Calculated properties

## NNbSiW (space group Pmm2)
PBEsol results
Poisson's ratio (Hill average): 0.333
longitudinal speed of sound in a polycrystal: 6.097 km/s
transverse speed of sound in a polycrystal: 3.049 km/s
elastic Debye temperature: 432.7 K

## AsBiLa2 (space group R-3m)
LDA results
calculated band gap: 0.0 eV

## Br2Cl2CsGeRb (space group I4mm)
r2SCAN results
hole mass (harmonic mean over directions): 0.155 m_e
highest zone-centre vibration of the computed cell: 207.2 cm⁻¹

## Ti2ZnGe3 (space group Amm2), -1% biaxial strain in the (100) plane
LDA results
density of states within about 0.2 eV of the Fermi level: 0.516 states/eV per atom

## Ga4PAsSb2 (space group Pmm2), +1.5% uniaxial strain along [010]
vdW-DF3-opt2 results
lowest optical phonon at the zone centre (negative if imaginary): 56.02 cm⁻¹

## Pd4Ru2Sc3Zr3 (space group I4/mmm), (110) biaxial strain, ε = +1.6%
r²SCAN+SOC results
volume: 18 Å³ per atom

## InPS3Se (space group P1)
HISS results
calculated smallest direct gap: 3.756 eV

## Mg2Cd2HgS5 (space group Imm2)
r2SCAN results
volume: 24 Å³ per atom

## CaZn3V2O8 (space group R-3m)
PBEsol results
bulk modulus: 157 GPa

## Al3As3In3N2Sb (space group Cm)
HSE06 results
remark: doubtful: it includes the strain energy of another functional's geometry
energy of formation: -0.3 eV per atom

## BeMg2N2 (space group I4/mmm)
PBEsol results
remark: without LO-TO splitting
top optical phonon: 1258 cm⁻¹

## AsIn2P (space group R3m), (0001) biaxial strain, ε∥ = +3%, ε⊥ = 0
PBEsol results
energy relative to the unstrained cell: 20.44 meV/atom
mean in-plane stress, positive in tension: 3.805 GPa